amorphous Al2O3/amorphous InGaZnO4 heterostructure, O atom (bonded to 1 H at 0.98 Å and 2 In at 2.11 to 2.20 Å; bonded to the added H; 4.1 Å into the amorphous InGaZnO4 from the interface) at C on O's site with added H (charge +7; 2.8 Å into the amorphous InGaZnO4 from the interface) in a stack | r2SCAN ΔSCF on HSE06 geometries (remark: atoms' shifts narrowly missed their lab check; one small model of the interface; includes a wider rearrangement of the stack; an unsure alignment; atoms move off their sites) | O 1s binding energy shift relative to the average inside the defect-free amorphous InGaZnO4 2.08 eV
cubic Sc2O3, substitutional F impurity at the O site complexed with an O monovacancy (F_O–V_O), charge -1, atom: O with 4 Sc at 2.03 to 2.12 Å, 4.6 Å from the defect | PBEsol ΔSCF on r2SCAN geometries (remark: such values missed their lab check) | O 1s core-level shift relative to the perfect crystal -0.38 eV
pristine GaN(10-10), O atom (in O4Ru; bonded to Ru) of reacted RuO4 (split into O3Ru (on Ga and N) and O (on Ga)), coverage 1.01 per nm² | HSE06 ΔSCF on r2SCAN+rVV10 geometries (remark: not checked against measurements; other products may be lower; less sure, as electrons probably drifted into a level that the hole pulls down) | O 1s XPS chemical shift referenced to the O atom bonded to Ru in the free RuO4 molecule -3.87 eV
amorphous In-Ga-Zn oxide (In:Ga:Zn = 1:3:6), O atom (neighbours Ga at 1.84 Å (which has 4 O), Zn at 1.84 Å (3 O), Ga at 1.87 Å (4 O); 3.2 Å from the defect) at an O vacancy (charge +2; the missing O was bonded to 2 Ga and 1 Zn; nearest metals Ga at 1.8 Å, Zn at 1.9 Å, Ga at 2.7 Å, In at 3.1 Å and Zn at 3.1 Å) | LAK ΔSCF on r2SCAN geometries (remark: not checked against measurements; a learned potential made the glass; without the cell's charged background, about 0.2 eV higher per unit of positive charge) | O 1s BE shift vs. mean O BE of the defect-free film 0.78 eV
amorphous mixed oxide of indium, gallium and zinc in the atomic proportions 2:1:3, O atom (neighbours Ga at 1.86 Å (which has 4 O), Zn at 1.99 Å (4 O), Zn at 2.09 Å (4 O), In at 2.18 Å (6 O)), defect-free, quenched sample 7 | HSE06 ΔSCF on r2SCAN geometries (remark: not checked against measurements; a learned potential made the glass) | O 1s BE shift vs. mean O BE of the defect-free film 0.86 eV
SiO2 on Si(001), O atom (bonded to 2 Si at 1.60 to 1.66 Å with an angle of 136°; 3.4 Å from the defect's centre; 0.6 Å into the Si from the interface) at a Si dangling bond (backed by three Si, a model of the Pb1 centre) with As in place of the Si (charge 0; 0.5 Å into the Si from the interface) in a stack | PBEsol ΔSCF on HSE06 geometries (remark: atoms' shifts narrowly missed their lab check; one small model of the interface) | EB(O 1s, with defect) − EB(O 1s, same atom without defect) 0.05 eV | contribution of initial-state effects to the oxygen 1s XPS shift compared with the same atom without the defect 0.05 eV | screening part of the defect-induced O 1s core-level shift (same atom, with vs. without the defect) 0.00 eV
SiO2/GaN structure with polar interfaces, O atom (bonded to 1 Si at 1.59 Å and 1 Ga at 1.78 Å with an angle of 123°; 2.8 Å from the defect's centre; 1.5 Å into the amorphous SiO2 from the interface at the N face (000-1) of GaN) at an N dangling bond (backed by three Ga) with S in place of the N (charge 0; 0.4 Å into the GaN from the interface at the N face (000-1) of GaN) in a stack | HSE06 ΔSCF (remark: atoms' shifts narrowly missed their lab check; one small model of the interface) | O 1s binding energy shift relative to the average inside the defect-free amorphous SiO2 -1.48 eV
In-Ga-O in the amorphous phase (In:Ga at. ratio 1:5), O atom (neighbours Ga at 1.88 Å (which has 5 O), In at 2.01 Å (4 O), In at 2.09 Å (6 O)), defect-free, quenched sample 7 | r2SCAN ΔSCF (remark: not checked against measurements; a learned potential made the glass) | O 1s BE shift vs. mean O BE of the defect-free film 0.01 eV